[PBEsol] Cu2MnZrS4 (Fmm2, no. 42), V_Cu^0 defect, 32-atom host supercell, chemical potentials taken from the elemental phases: formation enthalpy = 0.9 eV
[r2SCAN+SOC] V3GaN (Cmcm, no. 63), Va_V^0 defect (site 2 of 2), 30-atom host supercell, chemical potentials taken from the elemental phases: formation enthalpy = 2.0 eV